First-principles data

Q: What does RPBE give for boundary diffusion of Y in fcc Ir along the Σ11 (113)[1-10] symmetric tilt boundary (remark: the same calculation in r2SCAN missed its lab check)?
A: The substitutional yttrium energy relative to the most stable yttrium state there is 0.46 eV and the relative stability of the Y_Ir–V_Ir pair (energy above the most stable Y state there) is 0.00 eV.

Task: estimate the DFT (PBEsol) result for boundary diffusion of Y in fcc Rh along the Σ11 (113)[1-10] symmetric tilt boundary (remark: the same calculation in r2SCAN missed its lab check).
Answer: substitutional yttrium energy relative to the most stable yttrium state there 0.00 eV and relative stability of the Y_Rh–V_Rh pair (energy above the most stable Y state there) 0.03 eV